{"formula": "AlIrCa2", "sg": "R3m", "xc": "r2SCAN+rVV10", "absorption cross section per unit volume of a small sphere in water from 400 to 700 nm [μm²/μm³]": 23, "absorption cross section per unit volume of a small sphere in water from 700 to 1350 nm [μm²/μm³]": 14}
{"formula": "Ba2PtAs2", "sg": "C2/m", "xc": "r2SCAN+rVV10", "absorption cross section per unit volume of a small sphere in water from 400 to 700 nm [μm²/μm³]": 16, "absorption cross section per unit volume of a small sphere in water from 700 to 1350 nm [μm²/μm³]": 6.5}
{"formula": "Pt3Mo", "sg": "P4/mmm", "xc": "r²SCAN", "absorption cross section per unit volume of a small sphere in water from 400 to 700 nm [μm²/μm³]": 9.2, "absorption cross section per unit volume of a small sphere in water from 700 to 1350 nm [μm²/μm³]": 2.7}
{"formula": "Mg4RhIrSn2", "sg": "P-6m2", "xc": "r²SCAN", "absorption cross section per unit volume of a small sphere in water from 400 to 700 nm [μm²/μm³]": 20, "absorption cross section per unit volume of a small sphere in water from 700 to 1350 nm [μm²/μm³]": 5.6}
{"formula": "PbNiY", "sg": "Pnma", "xc": "r²SCAN", "absorption cross section per unit volume of a small sphere in water from 400 to 700 nm [μm²/μm³]": 15, "absorption cross section per unit volume of a small sphere in water from 700 to 1350 nm [μm²/μm³]": 6.7}
{"formula": "NbCuAuZn", "sg": "P4mm", "xc": "r²SCAN", "absorption cross section per unit volume of a small sphere in water from 400 to 700 nm [μm²/μm³]": 18, "absorption cross section per unit volume of a small sphere in water from 700 to 1350 nm [μm²/μm³]": 4.3}
{"formula": "Pd4AuIn3", "sg": "P4/mmm", "xc": "r²SCAN", "absorption cross section per unit volume of a small sphere in water from 400 to 700 nm [μm²/μm³]": 31, "absorption cross section per unit volume of a small sphere in water from 700 to 1350 nm [μm²/μm³]": 3.1}
{"formula": "IrTaHf2", "sg": "P4/mmm", "xc": "r²SCAN", "absorption cross section per unit volume of a small sphere in water from 400 to 700 nm [μm²/μm³]": 17, "absorption cross section per unit volume of a small sphere in water from 700 to 1350 nm [μm²/μm³]": 4.2}
{"formula": "SnPd2Mg8", "sg": "C2/m", "xc": "r²SCAN", "absorption cross section per unit volume of a small sphere in water from 400 to 700 nm [μm²/μm³]": 12, "absorption cross section per unit volume of a small sphere in water from 700 to 1350 nm [μm²/μm³]": 2.8}
{"formula": "Au2EuSi2", "sg": "I4/mmm", "xc": "r²SCAN", "absorption cross section per unit volume of a small sphere in water from 400 to 700 nm [μm²/μm³]": 16, "absorption cross section per unit volume of a small sphere in water from 700 to 1350 nm [μm²/μm³]": 8.2}
{"formula": "GaNi2Y4Ge4", "sg": "C2/m", "xc": "r²SCAN", "absorption cross section per unit volume of a small sphere in water from 400 to 700 nm [μm²/μm³]": 14, "absorption cross section per unit volume of a small sphere in water from 700 to 1350 nm [μm²/μm³]": 4.9}
{"formula": "AlZn3Cu4Y2", "sg": "P-4m2", "xc": "r²SCAN", "absorption cross section per unit volume of a small sphere in water from 400 to 700 nm [μm²/μm³]": 32, "absorption cross section per unit volume of a small sphere in water from 700 to 1350 nm [μm²/μm³]": 2.6}
{"formula": "Ni2SnAs", "sg": "Pmmn", "xc": "r²SCAN", "absorption cross section per unit volume of a small sphere in water from 400 to 700 nm [μm²/μm³]": 18, "absorption cross section per unit volume of a small sphere in water from 700 to 1350 nm [μm²/μm³]": 5.8}
{"formula": "ordered LaGa0.5Al3.5", "sg": "P4mm", "xc": "r²SCAN", "absorption cross section per unit volume of a small sphere in water from 400 to 700 nm [μm²/μm³]": 11, "absorption cross section per unit volume of a small sphere in water from 700 to 1350 nm [μm²/μm³]": 4.2}
{"formula": "SrRuGa2", "sg": "R-3m", "xc": "r²SCAN", "absorption cross section per unit volume of a small sphere in water from 400 to 700 nm [μm²/μm³]": 20, "absorption cross section per unit volume of a small sphere in water from 700 to 1350 nm [μm²/μm³]": 3.9}
{"formula": "Ca2Au7Sn2", "sg": "C2/m", "xc": "r²SCAN", "absorption cross section per unit volume of a small sphere in water from 400 to 700 nm [μm²/μm³]": 21, "absorption cross section per unit volume of a small sphere in water from 700 to 1350 nm [μm²/μm³]": 4.6}
{"formula": "Hf2ZrN2", "sg": "R-3m", "xc": "r²SCAN", "absorption cross section per unit volume of a small sphere in water from 400 to 700 nm [μm²/μm³]": 22, "absorption cross section per unit volume of a small sphere in water from 700 to 1350 nm [μm²/μm³]": 4.8}
{"formula": "BaPt3Ge2", "sg": "C2/m", "xc": "r²SCAN", "absorption cross section per unit volume of a small sphere in water from 400 to 700 nm [μm²/μm³]": 21, "absorption cross section per unit volume of a small sphere in water from 700 to 1350 nm [μm²/μm³]": 5.5}
{"formula": "Sn3Ir2Ca2", "sg": "C2/m", "xc": "r²SCAN", "absorption cross section per unit volume of a small sphere in water from 400 to 700 nm [μm²/μm³]": 15, "absorption cross section per unit volume of a small sphere in water from 700 to 1350 nm [μm²/μm³]": 7.2}
{"formula": "Ga14AlSn", "sg": "P4/mmm", "xc": "r²SCAN", "absorption cross section per unit volume of a small sphere in water from 400 to 700 nm [μm²/μm³]": 1.9, "absorption cross section per unit volume of a small sphere in water from 700 to 1350 nm [μm²/μm³]": 0.67}
{"formula": "Al5Ni2Sr", "sg": "Immm", "xc": "r²SCAN", "absorption cross section per unit volume of a small sphere in water from 400 to 700 nm [μm²/μm³]": 16, "absorption cross section per unit volume of a small sphere in water from 700 to 1350 nm [μm²/μm³]": 6.1}
{"formula": "NiLa2", "sg": "Cmcm", "xc": "r²SCAN", "absorption cross section per unit volume of a small sphere in water from 400 to 700 nm [μm²/μm³]": 18, "absorption cross section per unit volume of a small sphere in water from 700 to 1350 nm [μm²/μm³]": 4.4}
{"formula": "Y2Mg3Pd4", "sg": "P-3m1", "xc": "r²SCAN", "absorption cross section per unit volume of a small sphere in water from 400 to 700 nm [μm²/μm³]": 32, "absorption cross section per unit volume of a small sphere in water from 700 to 1350 nm [μm²/μm³]": 5.0}
{"formula": "Pd6AuSn", "sg": "C2/m", "xc": "r²SCAN", "absorption cross section per unit volume of a small sphere in water from 400 to 700 nm [μm²/μm³]": 19, "absorption cross section per unit volume of a small sphere in water from 700 to 1350 nm [μm²/μm³]": 4.8}
{"formula": "Ir4MgLa2P3", "sg": "P-4m2", "xc": "r²SCAN", "absorption cross section per unit volume of a small sphere in water from 400 to 700 nm [μm²/μm³]": 11, "absorption cross section per unit volume of a small sphere in water from 700 to 1350 nm [μm²/μm³]": 5.5}
{"formula": "Al4TaTi5", "sg": "P4/mmm", "xc": "r²SCAN", "absorption cross section per unit volume of a small sphere in water from 400 to 700 nm [μm²/μm³]": 15, "absorption cross section per unit volume of a small sphere in water from 700 to 1350 nm [μm²/μm³]": 4.0}
{"formula": "ReInBa2O6", "sg": "Fm-3m", "xc": "r²SCAN", "absorption cross section per unit volume of a small sphere in water from 400 to 700 nm [μm²/μm³]": 0.35, "absorption cross section per unit volume of a small sphere in water from 700 to 1350 nm [μm²/μm³]": 0.56}
{"formula": "perovskite-type Rh3PrB", "xc": "r²SCAN", "absorption cross section per unit volume of a small sphere in water from 400 to 700 nm [μm²/μm³]": 11, "absorption cross section per unit volume of a small sphere in water from 700 to 1350 nm [μm²/μm³]": 3.6}
{"formula": "In3Mg8", "sg": "C2/m", "xc": "r²SCAN", "absorption cross section per unit volume of a small sphere in water from 400 to 700 nm [μm²/μm³]": 5.4, "absorption cross section per unit volume of a small sphere in water from 700 to 1350 nm [μm²/μm³]": 1.7}
{"formula": "In9Pd2Mg3", "sg": "Immm", "xc": "r²SCAN", "absorption cross section per unit volume of a small sphere in water from 400 to 700 nm [μm²/μm³]": 10, "absorption cross section per unit volume of a small sphere in water from 700 to 1350 nm [μm²/μm³]": 2.8}
{"formula": "PtRu2Zr3", "sg": "P4/mmm", "xc": "r²SCAN", "absorption cross section per unit volume of a small sphere in water from 400 to 700 nm [μm²/μm³]": 14, "absorption cross section per unit volume of a small sphere in water from 700 to 1350 nm [μm²/μm³]": 5.1}
{"formula": "ScBaF6", "sg": "R-3m", "xc": "r²SCAN", "absorption cross section per unit volume of a small sphere in water from 400 to 700 nm [μm²/μm³]": 0.54, "absorption cross section per unit volume of a small sphere in water from 700 to 1350 nm [μm²/μm³]": 12}